DFT results

- B_C with added H near the interface of SiO₂ on the 4H polytype of SiC, (112̄0) face, d = 2.2 Å into 4H-SiC from interface 1: r2SCAN meta-GGA (remark: one site in one model; a metastable level in HSE06; the same calculation in HSE06 missed its lab check) trap energy ET − EV for the +1/0 transition, with EV of 4H-SiC 0.03 eV
- V_Ge near the SiO₂/Si₀.₇₅Ge₀.₂₅(110) interface with Si₀.₇₅Ge₀.₂₅ coherently strained to Si, depth in Si₀.₇₅Ge₀.₂₅ = 2.9 Å relative to interface 1, first-shell neighbours 1×Ge, 3×Si: r2SCAN meta-GGA (remark: one site in one model; one charge is only metastable; the defect moves or rebonds away from this site; not converged with the cell's size; the same calculation in HSE06 missed its lab check) ε(+2/0) − E_VBM, Si₀.₇₅Ge₀.₂₅ -0.26 eV, ε(-2/-3) − E_VBM, Si₀.₇₅Ge₀.₂₅ 0.92 eV